Calculated properties

B$_{3}$FeMn (space group Cmcm) (double counting: fixed, bands: pbesol, kelvin: 600) was studied in PBEsol+DMFT at 600 K with a fixed double counting, where its percentage of magnetic-ion-derived states at the poorer edge of the DMFT gap E$_{g}$, reported as 0 if E$_{g}$ is zero or set by a wide band equals 0.00 %. Ca$_{5}$O$_{6}$Sr (space group C2/m) was studied in hybrid DFT (HSE06), where its calculated energy band gap equals 5.2 eV. diphosphorus tetrachloride (P$_{2}$Cl$_{4}$) (space group P-1) was studied in evGW0 from r2SCAN, where its minimum direct band gap (evGW0) equals 5.18 eV. Within DFT (r2SCAN), F$_{5}$LiSn (space group C2/c) is found to have a mass per unit volume of 3.77 g/cm^3, an energy relative to competing phases of 36 meV atom⁻¹ and an E$_{coh}$ per atom of 4.14 eV per atom. Within PBEsol+DMFT at 600 K with a fixed double counting, paramagnetic, orthorhombic NiSiTi is found to have a paramagnetic DMFT band gap of 0.0 eV, an instantaneous on-site magnetic moment m$_{inst}$ (DMFT) of 1.628 Bohr magnetons and a long-time μ$_{loc}$ (DMFT) of 0.09 Bohr magnetons. Within r2SCAN+U, Tutton's salt Tl$_{2}$Fe(SO$_{4}$)$_{2}$·6H$_{2}$O is found to have an average volume per atom of 11 Å³/atom. SrZnSn2 (space group Cmcm) was studied in DFT (r2SCAN), where its average volume per atom equals 27 Å³/atom. Fe$_{11}$Si$_{5}$ (space group Pm-3m) was studied in OFR2, where its formation energy per atom equals -0.3 eV per atom. Within hybrid DFT (HSE06), boron carbide (B$_{4}$C) (space group Cm) is found to have a calculated energy band gap of 3.8 eV. Measurements on B4C (R-3m) find a band gap of 2.09 eV (optical measurements). IrNi$_{4}$ (space group I4/mmm) was studied in r2SCAN with spin-orbit coupling in second variation, where its orbital magnetic moment of the most magnetic atom (r2SCAN) equals 0.053 Bohr magnetons. Ni$_{4}$O$_{8}$Sr (space group R-3m) was studied in hybrid DFT (HSE06), where its formation energy per atom equals -1.3 eV per atom. Within r2SCANh, Fe$_{3}$GaLi$_{4}$O$_{8}$ (space group R-3m) is found to have a largest atom-resolved magnetic moment of 4.00 Bohr magnetons and a magnetization of 1.22 T. Within AFQMC on the volume (with the RPA's size correction), magnesium indium oxide (MgIn$_{2}$O$_{4}$) (space group Imma) is found to have an auxiliary-field QMC bulk modulus B of 164.9 GPa, a volume from auxiliary-field quantum Monte Carlo of 12.46 Å³/atom and an AFQMC volume correction of -0.6 %. Within r2SCAN+DMFT at 600 K with a fixed double counting, CoFe$_{8}$ (space group I4/mmm) is found to have a percentage of magnetic-ion-derived states at the poorer edge of the DMFT gap E$_{g}$, reported as 0 if E$_{g}$ is zero or set by a wide band of 0.00 % and a DMFT average long-lived local moment per Fe atom of 1.84 Bohr magnetons. Within DFT (r2SCAN), the (3 1 1) face of Co$_{2}$Re (space group Fd-3m) is found to have a surface energy σ of 3.0 J/m^2. Mg$_{6}$O$_{8}$Si (space group Fm-3m) was studied in DFT (r2SCAN), where its mass per unit volume equals 3.50 g/cm^3, its energy relative to competing phases equals 45 meV atom⁻¹ and its E$_{coh}$ per atom equals 5.49 eV per atom. Ag4(SO4)Te (space group P213) was studied in HSE06, with r2SCAN's spin-orbit correction, where its calculated absorber band gap in the cell equals 1.77 eV. Within diffusion Monte Carlo on cohesion (with LDA's fixed nodes), AlCa$_{3}$N$_{3}$ (space group P2$_{1}$/c) is found to have a diffusion Monte Carlo cohesive energy of 4.54 eV per atom. Within hybrid DFT (HSE06), cubic perovskite lithium barium fluoride is found to have a calculated energy band gap of 8.8 eV. As measured, LiBaF3 (Pm-3m) has a band gap of 9.8 eV. The (11-20) surface of TiVO3 (space group R3c) was studied in DFT (r2SCAN), where its E$_{vac}$ − E$_{VBM}$ equals 4.3 eV. Within hybrid DFT (HSE06), Al$_{6}$Na$_{8}$O$_{25}$Si$_{6}$ (space group P23) is found to have a net magnetization of 0.0 μ_B/atom. Within hybrid DFT (HSE06), magnesium germanium arsenide (MgGeAs$_{2}$) (space group I-42d) is found to have a calculated direct band gap of 1.57 eV. Within DD-r2SCANH with spin-orbit coupling, disulfur dibromide (S$_{2}$Br$_{2}$) (space group Aea2) is found to have a calculated energy band gap of 3.7 eV. Within r2SCAN+rVV10, the (1 0 -1) face of PmS$_{3}$Tl$_{3}$ (space group P2$_{1}$/m) is found to have a surface energy σ of 0.3 J/m^2. Nd2Co3Al9 (space group Cmcm) was studied in DFT (r2SCAN), where its mass per unit volume equals 5.21 g/cm^3, its energy relative to competing phases equals 24 meV atom⁻¹ and its N(E$_{F}$) equals 0.45 per eV per atom. Co$_{4}$Ge$_{7}$Sc$_{4}$ (space group I4/mmm) was studied in DFT (r2SCAN), where its mass per unit volume equals 6.78 g/cm^3, its energy relative to competing phases equals -9 meV atom⁻¹, its E$_{coh}$ per atom equals 4.71 eV per atom and its N(E$_{F}$) equals 0.51 per eV per atom. Within r2SCAN+rVV10, the (1 1 0) face of BH$_{3}$Li (space group C2/m) is found to have a surface energy σ of 0.2 J/m^2. Ba$_{2}$N$_{2}$Ni$_{3}$ (space group Aea2) was studied in DFT (r2SCAN), where its formation energy per atom equals -0.5 eV per atom. Within r2SCAN+rVV10, the (1 0 0) face of zirconium tetrachloride (ZrCl$_{4}$) (space group P2/c) is found to have an E$_{vac}$ − E$_{VBM}$ of 8.3 eV. Within PBEsol+DMFT at 600 K with a fixed double counting, As$_{7}$Cu$_{9}$Mn$_{3}$Sc$_{2}$ (space group P-6) is found to have a percentage of magnetic-ion-derived states at the poorer edge of the DMFT gap E$_{g}$, reported as 0 if E$_{g}$ is zero or set by a wide band of 0.00 % and a DMFT average long-lived local moment per Mn atom of 3.75 Bohr magnetons. rock salt vanadium carbide (space group Fm-3m) was studied in DFT (r2SCAN), where its shear modulus equals 228.8 GPa and its modulus of elasticity equals 555 GPa. Experimentally, VC (Fm-3m) has a shear modulus of 159 GPa and a Young's modulus of 422 GPa. Within hybrid DFT (HSE06), CuKTe$_{2}$Zn (space group I-4m2) is found to have a calculated direct band gap of 2.04 eV and a calculated band gap in the presence of spin-orbit coupling of 1.73 eV.